Calculated properties

(Ba₀.₁₀₇Sr₀.₈₉₃)₂In₂O₅ [Ima2, No. 46], randomly mixed alloy by r2SCAN -> mean nearest-neighbour Ba–O distance 2.77 Å, mean nearest-neighbour Sr–O distance 2.65 Å
triclinic B₂H₂In₂K₂O₁₈P₄ (120) surface [P1̄, No. 2], O-terminated, with O and O beneath, from the bulk band edges by HSE06 -> conduction band minimum below the vacuum level 2.92 eV